With r2SCAN+rVV10, we obtain for a top Al atom (originally bonded to 3 O and 3 F) carrying 2 Me2amd (the surface has 2 F fewer; Me2amd = N,N'-dimethylacetamidinate) on fluorinated α-Al2O3 (0001) surface with an F coverage of 15.3 nm⁻² (A = 1.37 nm² per surface cell) an atoms-in-molecules (AIM) Bader charge of Al of 2.56 e, a Σq_Bader over the ligands of -1.59 e, an outward displacement of the Al atom of 2.71 angstrom, a length of the shortest bond between Al and a surface atom of 1.77 angstrom and a number of surface bonds retained by the Al atom of 1.
Calculations on a top Al atom (originally bonded to 6 F) carrying 1 dmae (the surface has 1 F fewer; dmae = 2-dimethylaminoethoxide) on α-AlF3(01-12) at the hexacoordinated surface site (A = 1.92 nm² per surface cell) with r2SCAN+rVV10 yield an atoms-in-molecules (AIM) Bader charge of Al of 2.65 e, a Σq_Bader over the ligands of -0.77 e, an outward displacement of the Al atom of -0.01 angstrom, a length of the shortest bond between Al and a surface atom of 1.82 angstrom and a number of surface bonds retained by the Al atom of 5.
Calculations on Al on Ti's site in rutile TiO2 (P42/mnm) with r2SCAN meta-GGA (remark: this charge state isn't settled) yield a Bader charge of the Al atom in charge state +1 of 2.60 e.
With r2SCAN+rVV10, we obtain for a top Al atom (originally bonded to 4 F and 2 O) carrying 1 acac (the surface has 1 F fewer) on non-crystalline AlOF (on a reconstructed surface, cell area 1.39 nm²) (remark: one site of one small amorphous model) an atoms-in-molecules (AIM) Bader charge of Al of 2.62 e, a Σq_Bader over the ligands of -0.84 e, an outward displacement of the Al atom of -0.02 angstrom, a length of the shortest bond between Al and a surface atom of 1.80 angstrom and a number of surface bonds retained by the Al atom of 4.
Calculations on Al replacing Ta in the TaC(001)/m-HfO2(001)/TaC(001) MIM stack (electrode plane in contact with the oxide, interface 1, first shell of 5 C + 1 O, defect coverage 7.5×10¹³ cm⁻²) with LAK (remark: one site in one model; includes another atom's leaving its site) yield an atoms-in-molecules (AIM) net charge on the aluminum atom of 2.40 e.
With DFT (PBEsol), we obtain for Al_Ti in an amorphous-HfO2 stack between TiN(111) electrodes carrying 5.2×10¹⁴ additional O per cm² (electrode plane in contact with the oxide, interface 1, first shell of 3 N + 3 O, defect coverage 8.6×10¹³ cm⁻²) (remark: one site in one model) an atoms-in-molecules (AIM) net charge on the aluminum atom of 2.51 e.
With DFT (PBEsol), we obtain for aluminum incorporated in place of titanium in an orthorhombic Hf0.5Zr0.5O2 thin-film stack contacted on both sides by TiN(111) (6.3×10¹³ cm⁻² in the electrode's outermost atomic plane at interface 1, on a site with bonds to 3 N, 1 O and 1 Zr) (remark: one site in one model; includes another atom's leaving its site; unstable Bader basins) an atoms-in-molecules (AIM) net charge on the aluminum atom of 0.39 e.